La2IrPd(010) surface (space group P21/m, No. 11), t_film = 6.5 Å by DFT (PBEsol) -> surface energy γ 1.22 J/m2